Ti2MoPd (space group P4/mmm)
functional: MACE-MPA-0 (machine-learned potential)
elastic constant C44: 42.82 GPa
Poisson's ratio (Hill average): 0.346
longitudinal speed of sound in a polycrystal: 5.369 km/s
transverse speed of sound in a polycrystal: 2.605 km/s
elastic Debye temperature: 346.8 K

Ti₂MnF₉ (space group P3̄m1)
functional: CHGNet 0.3.0 (machine-learned potential)
elastic constant C44: 37.57 GPa
Poisson's ratio (Hill average): 0.373
longitudinal speed of sound in a polycrystal: 6.181 km/s
transverse speed of sound in a polycrystal: 2.781 km/s
elastic Debye temperature: 371.0 K

TaNbWMo (space group F4̄3m)
functional: hybrid DFT (HSE06)
elastic constant C44: 43.35 GPa
Poisson's ratio (Hill average): 0.384
longitudinal speed of sound in a polycrystal: 4.922 km/s
transverse speed of sound in a polycrystal: 2.136 km/s
elastic Debye temperature: 281.7 K

Sc₂RuCu (space group Fm3̄m)
functional: DFT (PBEsol)
elastic constant C44: 60.03 GPa
Poisson's ratio (Hill average): 0.329
longitudinal speed of sound in a polycrystal: 5.441 km/s
transverse speed of sound in a polycrystal: 2.745 km/s
elastic Debye temperature: 362.7 K

Cd4SnSe5 (space group I-4)
functional: MACE-MPA-0 (machine-learned potential)
elastic constant C44: 4.24 GPa
Poisson's ratio (Hill average): 0.440
longitudinal speed of sound in a polycrystal: 2.915 km/s
transverse speed of sound in a polycrystal: 0.951 km/s
elastic Debye temperature: 101.5 K

WTa₅Al₂ (space group P4̄m2)
functional: PET-OMat-S (machine-learned potential)
elastic constant C44: 62.92 GPa
Poisson's ratio (Hill average): 0.339
longitudinal speed of sound in a polycrystal: 4.518 km/s
transverse speed of sound in a polycrystal: 2.228 km/s
elastic Debye temperature: 288.1 K

InAl3AsSb3 (space group R3m)
functional: SevenNet-l3i5 (machine-learned potential)
elastic constant C44: 15.76 GPa
Poisson's ratio (Hill average): 0.336
Vickers hardness (empirical estimate): 2.710 GPa
longitudinal speed of sound in a polycrystal: 4.074 km/s
transverse speed of sound in a polycrystal: 2.026 km/s
elastic Debye temperature: 217.4 K

VFe₆Ir (space group P4/mmm)
functional: SevenNet-0 (machine-learned potential)
elastic constant C44: 90.06 GPa
Poisson's ratio (Hill average): 0.414
longitudinal speed of sound in a polycrystal: 4.896 km/s
transverse speed of sound in a polycrystal: 1.879 km/s
elastic Debye temperature: 276.7 K

Sc₃VCo₄ (space group R3̄m)
functional: SevenNet-0 (machine-learned potential)
elastic constant C44: 31.81 GPa
Poisson's ratio (Hill average): 0.398
longitudinal speed of sound in a polycrystal: 5.670 km/s
transverse speed of sound in a polycrystal: 2.337 km/s
elastic Debye temperature: 323.4 K

Ba2ZnSO6 (space group R-3m)
functional: PET-MAD-S 1.6 (machine-learned potential)
elastic constant C44: 55.67 GPa
Poisson's ratio (Hill average): 0.266
longitudinal speed of sound in a polycrystal: 5.859 km/s
transverse speed of sound in a polycrystal: 3.306 km/s
elastic Debye temperature: 473.4 K

Co₄Pd₄PtCu₄ (space group I4/m)
functional: EAM (force field)
elastic constant C44: 74.27 GPa
Poisson's ratio (Hill average): 0.358
longitudinal speed of sound in a polycrystal: 4.350 km/s
transverse speed of sound in a polycrystal: 2.043 km/s
elastic Debye temperature: 292.0 K

CoPt (space group P3̄m1)
functional: PET-OMat-S (machine-learned potential)
elastic constant C44: 47.44 GPa
Poisson's ratio (Hill average): 0.338
longitudinal speed of sound in a polycrystal: 4.507 km/s
transverse speed of sound in a polycrystal: 2.230 km/s
elastic Debye temperature: 312.2 K